Calculated properties

* niobium trialuminide [I4/mmm, no. 139], interstitial N (N_i) diffusion, highest TS for 2D diffusion in the (001) plane, N coordination: 4 Al: r²SCAN lower local-mode energy ħω_⊥ of nitrogen transverse to the path (frozen host) 44 meV, ħω of N (stiffer of two modes perpendicular to the path, fixed host) 115 meV